First-principles data

crystal  symmetry  system  method  mean nearest-neighbour (NN) spacing [Å]  film thickness (nucleus to nucleus) [Å]  smallest interatomic separation [Å]
Ti₂Al (101̄0)  #194  11.7 Å thick  r2SCAN meta-GGA  2.624  10.56  2.596
CePdP (112̄0)  #194  8.3 Å thick  DFT (PBEsol)  2.553  6.287  2.352